DFT results

crystal & symmetry & system & theory & remark & result \\
\hline
V4CrCo3 & P4/mmm & +2% biaxial strain in the (001) plane, other dimensions held & PBEsol & doubtful & E_strain 13.90 meV/atom \\
monoclinic CFSr & C2/m & -4.5% (001) biaxial strain & PBEsol & - & CBM effective mass 0.86 m₀ \\
orthorhombic Fe2MnPb3 & Cmmm & - & PET-OMat-S (machine-learned potential) & - & B0 48 GPa \\
antiperovskite AlNTi3 & - & - & PET-OMAD-S (machine-learned potential) & - & average volume per atom 13.6 A^3/atom \\